Simulation summary

Formula & Method & Remark & Result \\
\hline
surface reaction between MoO₂I₂* and Si(CH₃)₃* giving MoO₂I* and SiI(CH₃)₃* on molybdenum (110) & harmonic transition-state theory on optB88-vdW//rev-vdW-DF2 & the same calculation in rev-vdW-DF2 missed its lab check on barriers; a bond is so stretched that an adsorbate may be little more than its pieces & base-10 logarithm of the per-site reverse rate constant in s⁻¹ at 300 °C and unit coverages 5.3 \\
SiH₃SiH₂SiH₂* → SiH₃SiH₂* + SiH₂* on Co/Si-terminated CoSi(100) & harmonic transition-state theory on optB88-vdW//rev-vdW-DF2 & the same calculation in rev-vdW-DF2 missed its lab check on barriers; only an estimate, as no saddle converged & base-10 logarithm of the per-site reverse rate constant in s⁻¹ at 300 °C and unit coverages 8.8 \\
CH₃CH₂OH* + F* → CH₃CH₂O* + HF* step on the (110) surface of W & harmonic transition-state theory on RPBE//rev-vdW-DF2 & - & base-10 logarithm of the per-site reverse rate constant in s⁻¹ at 300 °C and unit coverages 10.3 \\
dissociation of adsorbed HI into adsorbed H and I on Hf/N-terminated HfN(100) & harmonic transition-state theory on r2SCAN+rVV10//rev-vdW-DF2 & the same calculation in rev-vdW-DF2 missed its lab check on barriers; the program warned about an electronic state; probably too high; no saddle, as the path falls straight to the products; a reactant or product has no intact minimum & base-10 logarithm of the per-site reverse rate constant in s⁻¹ at 300 °C and unit coverages -10.4 \\
cyclo[CH₂CH₂CH₂CH₂CH₂CH₂](a) → cyclo[CH₂CH₂CH₂CH₂CH₂CH](a) + H(a) step on a RuAl(100) slab with Al termination & harmonic transition-state theory on RPBE//rev-vdW-DF2 & - & base-10 logarithm of the per-site reverse rate constant in s⁻¹ at 300 °C and unit coverages 0.4; log10 γ at 300 °C, γ = reaction probability per gas-surface collision -18.0 \\
Si₂Cl₆* → SiCl₂SiCl₃* + Cl* on the Si-terminated C54-TiSi₂(111) surface & harmonic transition-state theory on RPBE//rev-vdW-DF2 & - & base-10 logarithm of the per-site reverse rate constant in s⁻¹ at 300 °C and unit coverages 1.7; log10 γ at 300 °C, γ = reaction probability per gas-surface collision -16.1 \\
the reaction Al(C2H5)* + H* → Al* + C2H6* on Al-terminated θ-CuAl2(001) & harmonic transition-state theory on optB88-vdW//rev-vdW-DF2 & the same calculation in rev-vdW-DF2 missed its lab check on barriers & base-10 logarithm of the per-site reverse rate constant in s⁻¹ at 300 °C and unit coverages -3.3 \\
reaction of adsorbed TiBr₄ with adsorbed AlH₃ to give adsorbed AlH₃Br and adsorbed TiBr₃ on Al-terminated γ-TiAl(110) & harmonic transition-state theory on optB88-vdW//rev-vdW-DF2 & the same calculation in rev-vdW-DF2 missed its lab check on barriers; a bond is so stretched that an adsorbate may be little more than its pieces; a lower path, on which other bonds change too, may exist & base-10 logarithm of the per-site reverse rate constant in s⁻¹ at 300 °C and unit coverages 2.0 \\